1:2 ordered perovskite Ba3CaNb2O9; derived from the RPA on formation and cohesion (on PBEsol's orbitals); random-phase approximation (RPA) formation energy E_f normalized per O atom -5.29 eV
Ce3Y4O12 (R3); derived from the RPA on formation and cohesion (on PBEsol's orbitals); random-phase approximation (RPA) formation energy E_f normalized per O atom -5.90 eV
Sr2Ti3O8 (C2/m); derived from the RPA on formation and cohesion (on PBEsol's orbitals); random-phase approximation (RPA) formation energy E_f normalized per O atom -5.29 eV
Ba2TiO4 (C2/m); derived from the RPA on formation and cohesion (on PBEsol's orbitals); random-phase approximation (RPA) formation energy E_f normalized per O atom -5.60 eV